Simulation summary

Task: estimate the DD-r²SCAN result for an oxygen self-interstitial in zinc oxide (ZnO) (total magnetization (μB): 1 for q = +1, 0 for q = 0).
Answer: mass-weighted lattice relaxation ΔQ between the +1 and 0 charge states 2.93 amu^½ Å and ΔR_max between charge states +1 and 0 0.22 Å

Task: estimate the DD-r²SCAN result for the carbon–phosphorus complex (Cᵢ–P_C) in 4H-silicon carbide [P6₃mc] (hexagonal C site, spin moment 1 μB in charge state 0 and 0 μB in charge state -1).
Answer: mass-weighted lattice relaxation ΔQ between the 0 and -1 charge states 0.97 amu^½ Å and ΔR_max between charge states 0 and -1 0.10 Å